First-principles data

Ti2PdC [P63/mmc] was studied in r2SCAN meta-GGA, where its electronic density of states at the Fermi level N(E_F) equals 0.84 per eV per atom.

Within r2SCAN+U, NaMn3(CO3)4 [R32] is found to have an electronic density of states at the Fermi level N(E_F) of 0.25 per eV per atom.

Sc2InP [R-3m] was studied in r2SCAN meta-GGA, where its electronic density of states at the Fermi level N(E_F) equals 0.49 per eV per atom.

Within r2SCAN meta-GGA, SrPdZn [Pnma] is found to have an electronic density of states at the Fermi level N(E_F) of 0.37 per eV per atom.

Ca3Cu6Zn2 [Im-3m] was studied in r2SCAN meta-GGA, where its electronic density of states at the Fermi level N(E_F) equals 0.47 per eV per atom.

La8Ru3Ir2 [C2/m] was studied in r2SCAN meta-GGA, where its electronic density of states at the Fermi level N(E_F) equals 0.34 per eV per atom.

Sr3ZnAl3 [C2/m] was studied in r2SCAN meta-GGA, where its electronic density of states at the Fermi level N(E_F) equals 0.50 per eV per atom.

Within r2SCAN meta-GGA, Y2NbPt3Ge4 [P-4m2] is found to have an electronic density of states at the Fermi level N(E_F) of 0.36 per eV per atom.

Within r2SCAN meta-GGA, ScPtGa2 [Cmcm] is found to have an electronic density of states at the Fermi level N(E_F) of 0.35 per eV per atom.

Within r2SCAN meta-GGA, Hf3Ru2Ag [P4/mmm] is found to have an electronic density of states at the Fermi level N(E_F) of 0.43 per eV per atom.

ScRhZnGa [F-43m] was studied in r2SCAN meta-GGA, where its electronic density of states at the Fermi level N(E_F) equals 0.33 per eV per atom.

Ba2Pt3Zn5 [Ibam] was studied in r2SCAN meta-GGA, where its electronic density of states at the Fermi level N(E_F) equals 0.37 per eV per atom.

Within r2SCAN meta-GGA, Pd14SbAs [Amm2] is found to have an electronic density of states at the Fermi level N(E_F) of 0.82 per eV per atom.

NdCuIn [P-62m] was studied in r2SCAN meta-GGA, where its electronic density of states at the Fermi level N(E_F) equals 0.58 per eV per atom.

Within r2SCAN meta-GGA, Ni2CuZn [P4/mmm] is found to have an electronic density of states at the Fermi level N(E_F) of 0.24 per eV per atom.

Within r2SCAN meta-GGA, BaMg9Al2 [I41/amd] is found to have an electronic density of states at the Fermi level N(E_F) of 0.46 per eV per atom.

YBiRuO6 [P-31c] was studied in r2SCAN meta-GGA, where its electronic density of states at the Fermi level N(E_F) equals 0.23 per eV per atom.

La2AuSi2 [C2/m] was studied in r2SCAN meta-GGA, where its electronic density of states at the Fermi level N(E_F) equals 0.47 per eV per atom.

Within r2SCAN meta-GGA, Sc10Ge6C [P-31m] is found to have an electronic density of states at the Fermi level N(E_F) of 0.52 per eV per atom.

ScMn2B2 [I4/mmm] was studied in r2SCAN meta-GGA, where its electronic density of states at the Fermi level N(E_F) equals 0.39 per eV per atom.

Sc5Mg4Co2 [Pbam] was studied in r2SCAN meta-GGA, where its electronic density of states at the Fermi level N(E_F) equals 0.76 per eV per atom.

Mg2Pt4Ga3 [Cmce] was studied in r2SCAN meta-GGA, where its electronic density of states at the Fermi level N(E_F) equals 0.31 per eV per atom.

PdPt3Au [C2/m] was studied in r2SCAN meta-GGA, where its electronic density of states at the Fermi level N(E_F) equals 1.05 per eV per atom.

Within r2SCAN meta-GGA, Nd5Mg41 [I4/m] is found to have an electronic density of states at the Fermi level N(E_F) of 0.32 per eV per atom.